Calculated properties

When MnAlCr₄S₈ in F4̄3m is calculated with r2SCAN meta-GGA, the unscreened plasma energy of free electrons is 2.02 eV, the lowest plasmon is 20.79 eV, the sunlight absorbed by an opaque piece is 74 %, the daylight through a 10 nm film is 59 % and the mean interband ε2 from 800 to 2500 nm is 2.3.
We ran r²SCAN+rVV10 on C₆H₆ClCuNO₃ in P1̄ and found that its bulk over shear modulus is 2.52, its longitudinal sound speed is 4.45 km/s, its transverse sound speed is 2.27 km/s, its mean sound speed is 2.54 km/s, its Debye temperature is 350 K and its minimum lattice thermal conductivity is 1.1 W/(m K).
We ran r2SCAN meta-GGA on SrIr₂Ga₂B in P4/mmm and found that its interband ε2 (3 eV) is 13 and its interband ε2 (5 eV) is 9.5.
When Co₃Pd in P6₃/mmc is calculated with r²SCAN+SOC, the magnetic anisotropy constant is -2.16 MJ/m³, the magnetic anisotropy energy is -0.21 meV per magnetic atom and the spin magnetisation is 1.45 T.
When Sc₆AlSb₂ in P6̄2m is calculated with r2SCAN meta-GGA, the width of hyperbolic range is 0.00 eV and the mean interband ε2 from 800 to 2500 nm is 21.
When Li₃AgSe₂ in Ibam is calculated with r2SCAN meta-GGA, the mean Bader basin volume (Li) is 3.9 Å³, the mean Bader basin volume (Ag) is 25.8 Å³ and the mean Bader basin volume (Se) is 40.6 Å³.
When SrGaN in P4/nmm is calculated with r2SCAN meta-GGA, the states at the Fermi level per eV per atom of its element (Sr 4d) is 0.079, the states at the Fermi level per eV per atom of its element (Ga 4s) is 0.048, the states at the Fermi level per eV per atom of its element (Ga 4p) is 0.17 and the states at the Fermi level per eV per atom of its element (N 2p) is 0.19.
We ran r²SCAN+U on V₄O₅F₇ in P1 and found that its Curie Weiss temperature is -20 K.